DFT results

Be3Hf2O7 [P-421m]; r2SCAN; bulk modulus B: 207 GPa
Ba2IrO4 [C2/c]; r2SCAN; bulk modulus B: 90 GPa
Hf7Nb2N9 [Fm-3m]; PBEsol; bulk modulus B: 292 GPa
Cu2CdGeSe3S [Cm]; r2SCAN; bulk modulus B: 67 GPa
Dy2Ge2O7 [P41212]; PBEsol; bulk modulus B: 147 GPa
Fe3CoB8 [Pm]; r2SCAN; bulk modulus B: 314 GPa
K5LiIn2NHS5 [Cc]; r2SCAN+rVV10; bulk modulus B: 24 GPa
BeNiAl3BO8 [Pmc21]; r2SCAN+U; bulk modulus B: 220 GPa
CdSb2O6 [P312]; r2SCAN; bulk modulus B: 150 GPa
K6Na3Al3Sb2As4 [Ibam]; r2SCAN+rVV10; bulk modulus B: 25 GPa
Cs2BiS2 [Pc]; r2SCAN+rVV10; bulk modulus B: 15 GPa
Hf4ReOs3 [Im-3m]; r2SCAN; bulk modulus B: 233 GPa
Rh2In2Sn [P21/m]; r2SCAN; bulk modulus B: 133 GPa
Ir3AuSn4 [Pmn21]; r2SCAN; bulk modulus B: 148 GPa
AlRuO4 [P21/c]; r2SCAN; bulk modulus B: 235 GPa
WTc2Si [P4/mmm]; r2SCAN; bulk modulus B: 297 GPa
Ba4IrPb12 [Im-3m]; r2SCAN; bulk modulus B: 42 GPa
Ag11Cd6HfSn5MoTe12Se12 [P1]; r2SCAN+rVV10; bulk modulus B: 39 GPa
MgAuGa [P-62m]; r2SCAN; bulk modulus B: 86 GPa
Y5IrSn3 [Pnma]; r2SCAN; bulk modulus B: 70 GPa
ThSi2N2 [P-3m1]; r2SCAN+D4; bulk modulus B: 150 GPa
Tl2ZnGeTe4 [I-42m]; r2SCAN+rVV10; bulk modulus B: 29 GPa
PdAl3F12 [P-1]; r2SCAN; bulk modulus B: 50 GPa
MnHf2N4 [Pnnm]; r2SCAN; bulk modulus B: 224 GPa